{"formula": "TiRu2O6", "sg": "P21/c, #14", "case": "double counting: following, bands: r2scan, kelvin: 600", "xc": "r2SCAN+DMFT at 600 K", "change in resistivity ρ on lowering the assumed scattering rate from Γ to Γ/10 [%]": 34, "κe(600 K) from paramagnetic DMFT [W/m·K]": 7.1}
{"formula": "FeZn3", "sg": "Pm-3m, #221", "case": "j: 0.65, double counting: fixed, bands: r2scan, kelvin: 600", "xc": "r2SCAN+DMFT at 600 K with J = 0.65 eV and a fixed double counting", "change in resistivity ρ on lowering the assumed scattering rate from Γ to Γ/10 [%]": 50}
{"formula": "V2Mn3Fe4Si3", "sg": "P-3m1", "case": "double counting: fixed, bands: r2scan, kelvin: 600", "xc": "r2SCAN+DMFT at 600 K with a fixed double counting", "change in resistivity ρ on lowering the assumed scattering rate from Γ to Γ/10 [%]": 9, "DMFT-calculated S²/ρ in the PM phase at 600 K [μW/(cm K²)]": 1.8, "κe(600 K) from paramagnetic DMFT [W/m·K]": 2.1}
{"formula": "WC-type VN", "case": "double counting: following, kelvin: 600", "xc": "r2SCAN+DMFT at 600 K", "change in resistivity ρ on lowering the assumed scattering rate from Γ to Γ/10 [%]": 86}
{"formula": "Sr3DyMn2O8", "sg": "Amm2, #38", "xc": "PBEsol+DMFT at 600 K", "change in resistivity ρ on lowering the assumed scattering rate from Γ to Γ/10 [%]": 2, "κe(600 K) from paramagnetic DMFT [W/m·K]": 0.8, "DMFT-calculated S²/ρ in the PM phase at 600 K [μW/(cm K²)]": 0.0}
{"formula": "Hf2Fe3Co", "sg": "P63/mmc", "case": "double counting: fixed, bands: r2scan, kelvin: 600", "xc": "r2SCAN+DMFT at 600 K with a fixed double counting", "change in resistivity ρ on lowering the assumed scattering rate from Γ to Γ/10 [%]": 21, "κe(600 K) from paramagnetic DMFT [W/m·K]": 12.9}
{"formula": "KMn4GeAs2", "sg": "P4/mmm, #123", "case": "double counting: fixed, bands: r2scan, kelvin: 600", "xc": "r2SCAN+DMFT at 600 K with a fixed double counting", "change in resistivity ρ on lowering the assumed scattering rate from Γ to Γ/10 [%]": 1, "DMFT-calculated S²/ρ in the PM phase at 600 K [μW/(cm K²)]": 0.0, "κe(600 K) from paramagnetic DMFT [W/m·K]": 3.0}
{"formula": "Mn2Co4AlSn", "sg": "R-3m, #166", "case": "double counting: fixed, bands: r2scan, kelvin: 600", "xc": "r2SCAN+DMFT at 600 K with a fixed double counting", "change in resistivity ρ on lowering the assumed scattering rate from Γ to Γ/10 [%]": 17, "DMFT-calculated S²/ρ in the PM phase at 600 K [μW/(cm K²)]": 0.2, "κe(600 K) from paramagnetic DMFT [W/m·K]": 8.5}
{"formula": "ScCo4Cd", "sg": "F-43m", "case": "double counting: fixed, bands: r2scan, kelvin: 600", "xc": "r2SCAN+DMFT at 600 K with a fixed double counting", "change in resistivity ρ on lowering the assumed scattering rate from Γ to Γ/10 [%]": 49}
{"formula": "Ni14O15", "sg": "C2/m, #12", "case": "double counting: following, bands: r2scan, kelvin: 600", "xc": "r2SCAN+DMFT at 600 K", "change in resistivity ρ on lowering the assumed scattering rate from Γ to Γ/10 [%]": 8, "κe(600 K) from paramagnetic DMFT [W/m·K]": 2.2}
{"formula": "FeCo2B", "sg": "Pnma", "xc": "r2SCAN+DMFT at 600 K with a fixed double counting", "change in resistivity ρ on lowering the assumed scattering rate from Γ to Γ/10 [%]": 7, "DMFT-calculated S²/ρ in the PM phase at 600 K [μW/(cm K²)]": 0.1, "κe(600 K) from paramagnetic DMFT [W/m·K]": 15.0}
{"formula": "Fe3Al", "sg": "Fm-3m", "case": "double counting: fixed, bands: r2scan, kelvin: 600", "xc": "r2SCAN+DMFT at 600 K with a fixed double counting", "change in resistivity ρ on lowering the assumed scattering rate from Γ to Γ/10 [%]": 8, "DMFT-calculated S²/ρ in the PM phase at 600 K [μW/(cm K²)]": 3.4, "κe(600 K) from paramagnetic DMFT [W/m·K]": 7.0}
{"formula": "VO2", "sg": "P21/c, #14", "case": "double counting: fixed, bands: r2scan, kelvin: 600", "xc": "r2SCAN+DMFT at 600 K with a fixed double counting", "change in resistivity ρ on lowering the assumed scattering rate from Γ to Γ/10 [%]": 13, "κe(600 K) from paramagnetic DMFT [W/m·K]": 3.3}
{"formula": "pyrochlore Pb4Ru4O13", "case": "double counting: following, bands: r2scan, kelvin: 600", "xc": "r2SCAN+DMFT at 600 K", "change in resistivity ρ on lowering the assumed scattering rate from Γ to Γ/10 [%]": 33, "κe(600 K) from paramagnetic DMFT [W/m·K]": 9.5}
{"formula": "Mn8FeGe7N16", "sg": "I-4, #82", "case": "double counting: fixed, bands: r2scan, kelvin: 600", "xc": "r2SCAN+DMFT at 600 K with a fixed double counting", "change in resistivity ρ on lowering the assumed scattering rate from Γ to Γ/10 [%]": 28, "DMFT-calculated S²/ρ in the PM phase at 600 K [μW/(cm K²)]": 0.0, "κe(600 K) from paramagnetic DMFT [W/m·K]": 0.4}
{"formula": "NaLaRh2O6", "sg": "Pmn21, #31", "case": "double counting: following, bands: r2scan, kelvin: 600", "xc": "r2SCAN+DMFT at 600 K", "change in resistivity ρ on lowering the assumed scattering rate from Γ to Γ/10 [%]": 47}
{"formula": "antiperovskite Mn3HgN", "sg": "Pm-3m, #221", "case": "double counting: fixed, bands: r2scan, kelvin: 600", "xc": "r2SCAN+DMFT at 600 K with a fixed double counting", "change in resistivity ρ on lowering the assumed scattering rate from Γ to Γ/10 [%]": 0.00, "DMFT-calculated S²/ρ in the PM phase at 600 K [μW/(cm K²)]": 0.0, "κe(600 K) from paramagnetic DMFT [W/m·K]": 6.3}
{"formula": "MnZn3", "sg": "P63/mmc, #194", "case": "j: 0.4, double counting: fixed, bands: r2scan, kelvin: 600", "xc": "r2SCAN+DMFT at 600 K with J = 0.4 eV and a fixed double counting", "change in resistivity ρ on lowering the assumed scattering rate from Γ to Γ/10 [%]": 20, "κe(600 K) from paramagnetic DMFT [W/m·K]": 8.9}
{"formula": "Mn3Fe3Si2", "sg": "R3m", "xc": "r2SCAN+DMFT at 600 K with a fixed double counting", "change in resistivity ρ on lowering the assumed scattering rate from Γ to Γ/10 [%]": 16, "DMFT-calculated S²/ρ in the PM phase at 600 K [μW/(cm K²)]": 0.5, "κe(600 K) from paramagnetic DMFT [W/m·K]": 9.9}
{"formula": "MgFe3Al2Si2N8", "sg": "P-4, #81", "case": "double counting: fixed, bands: r2scan, kelvin: 600", "xc": "r2SCAN+DMFT at 600 K with a fixed double counting", "change in resistivity ρ on lowering the assumed scattering rate from Γ to Γ/10 [%]": 6, "DMFT-calculated S²/ρ in the PM phase at 600 K [μW/(cm K²)]": 0.2, "κe(600 K) from paramagnetic DMFT [W/m·K]": 1.3}
{"formula": "CoGa", "sg": "P-31m, #162", "xc": "r2SCAN+DMFT at 600 K with a fixed double counting", "change in resistivity ρ on lowering the assumed scattering rate from Γ to Γ/10 [%]": 36, "κe(600 K) from paramagnetic DMFT [W/m·K]": 14.9}
{"formula": "Tb2Fe12As7", "sg": "P-6, #174", "case": "double counting: fixed, bands: r2scan, kelvin: 600", "xc": "r2SCAN+DMFT at 600 K with a fixed double counting", "change in resistivity ρ on lowering the assumed scattering rate from Γ to Γ/10 [%]": 1, "DMFT-calculated S²/ρ in the PM phase at 600 K [μW/(cm K²)]": 0.3, "κe(600 K) from paramagnetic DMFT [W/m·K]": 7.1}
{"formula": "Ta7Fe17Ga8", "sg": "I4mm, #107", "case": "double counting: fixed, bands: r2scan, kelvin: 600", "xc": "r2SCAN+DMFT at 600 K with a fixed double counting", "change in resistivity ρ on lowering the assumed scattering rate from Γ to Γ/10 [%]": 33, "κe(600 K) from paramagnetic DMFT [W/m·K]": 2.3}
{"formula": "Mg2MnCu3Sb2As", "sg": "Imm2, #44", "case": "double counting: fixed, bands: r2scan, kelvin: 600", "xc": "r2SCAN+DMFT at 600 K with a fixed double counting", "change in resistivity ρ on lowering the assumed scattering rate from Γ to Γ/10 [%]": 33, "κe(600 K) from paramagnetic DMFT [W/m·K]": 4.9}